DFT results

the reaction Ru(acac)3* → Ru(CH3C(O)CHC(CH2)O)(acac)2* + H* on Ru(0001) precovered with 3.8 NH per nm² (1.59 nm² cell, acac: acetylacetonate) was studied in optB88-vdW//rev-vdW-DF2 (remark: the same calculation in rev-vdW-DF2 missed its lab check on clean surfaces' barriers), where its barrier height from the adsorbed reactant to the transition state equals 0.25 eV and its TS energy shift, covered minus clean surface, gas-referenced equals 0.90 eV.
Within optB88-vdW//rev-vdW-DF2, the dissociation of Al(CH3CH(CH2)CH3)3I* into Al(CH3CH(CH2)CH3)3* and I* on Al-terminated θ-CuAl2(001) (remark: the same calculation in rev-vdW-DF2 missed its lab check) is found to have a barrier height from the adsorbed reactant to the transition state of 0.42 eV.
Within r2SCAN+rVV10//rev-vdW-DF2, the dissociation of adsorbed AlH(CH3)2F into adsorbed AlH(CH3)F and CH3 on the Al-terminated RuAl(100) surface (remark: the same calculation in rev-vdW-DF2 missed its lab check; an earlier saddle may be higher) is found to have a barrier height from the adsorbed reactant to the transition state of 0.75 eV.
Within rev-vdW-DF2, the reaction NiI* → Ni* + I* on Si-terminated NiSi2(111) (remark: this method missed its lab check) is found to have a barrier height from the adsorbed reactant to the transition state of 0.46 eV.
the elementary step CH2NH* + * → CHNH* + H* on Rh(111) was studied in RPBE//rev-vdW-DF2, where its barrier height from the adsorbed reactant to the transition state equals 0.52 eV and its transition-state energy referenced to the vapor-phase reactant equals -0.30 eV.
the reaction AlH3(N(CH3)3)* → AlH3* + N(CH3)3* on Ir(111) precovered with 11.6 Al per nm² (1.03 nm² of surface per periodic cell) was studied in optB88-vdW//rev-vdW-DF2 (remark: the same calculation in rev-vdW-DF2 missed its lab check on clean surfaces' barriers; the surface itself rearranges; an adsorbed state may be short-lived; the barrier may be too high, as the path starts above the reactants' lowest state; the saddle has no imaginary mode on a rigid slab; the search may have missed a lower arrangement of the layer), where its barrier height from the adsorbed reactant to the transition state equals 0.46 eV.
the reaction Al(CH3CH(CH2)CH3)2(Cp)* → Al(CH3CH(CH2)CH3)(Cp)* + CH3CH(CH2)CH3* on Al-terminated γ-TiAl(110) was studied in r2SCAN+rVV10//rev-vdW-DF2 (remark: the same calculation in rev-vdW-DF2 missed its lab check; the saddle has no imaginary mode on a rigid slab; the slab's lower magnetic state isn't used), where its barrier height from the adsorbed reactant to the transition state equals 0.01 eV and its transition-state energy referenced to the vapor-phase reactant equals -0.95 eV.
Within optB88-vdW//rev-vdW-DF2, the reaction Al(N(CH3)2)2(EtCp)* → Al(N(CH3)2)2* + (EtCp)* on Al/Ni-terminated NiAl(110) (remark: the same calculation in rev-vdW-DF2 missed its lab check; an earlier saddle may be higher) is found to have a barrier height from the adsorbed reactant to the transition state of 0.83 eV and a transition-state energy referenced to the vapor-phase reactant of -1.89 eV.
Within rev-vdW-DF2, the elementary step Mo(CH2CHCHCH2)2* + * → Mo(CH2CHCHCH2)(CH2CHCCH2)* + H* on Mo(110) (remark: this method missed its lab check; the barrier may be far too high, as the path may not begin at the reactant's lowest pose) is found to have a barrier height from the adsorbed reactant to the transition state of 1.00 eV.
Within RPBE//rev-vdW-DF2, SiHCl3_ad → SiCl3_ad + H_ad on RhSi(011) (MnP-type, Si-terminated, axes b < a < c) (remark: the reactant is unbound in this method, so this means little) is found to have a barrier height from the adsorbed reactant to the transition state of 0.14 eV.
Within r2SCAN+rVV10//rev-vdW-DF2, Ti(NH2)Br4(ads) → Ti(NH)Br4(ads) + H(ads) on TiN(100) with mixed N/Ti termination (remark: the same calculation in rev-vdW-DF2 missed its lab check) is found to have a barrier height from the adsorbed reactant to the transition state of 1.31 eV.
Within rev-vdW-DF2, the reaction SiCl* → Cl* + Si* on Mo/Si-terminated tetragonal MoSi2(110) (remark: this method missed its lab check; an earlier saddle may be higher) is found to have a barrier height from the adsorbed reactant to the transition state of 0.04 eV.